{"compound": "bare Mo(110)", "system": "surface Mo atom (bonded to 10 Mo, and to C of the adsorbate; level with the adsorbate-free surface's top heavy atom; one of 2 alike) beside intact adsorbed pyridine, coverage 0.89 per nm²", "method": "r²SCAN on r²SCAN+rVV10 geometries", "ground-state q_Bader(Mo) [e]": 0.10, "final-state Bader charge of Mo, including the core-hole charge [e]": -0.35, "CLS_max − CLS_min for Mo 3d5/2 over like atoms (initial state) [eV]": 0.17}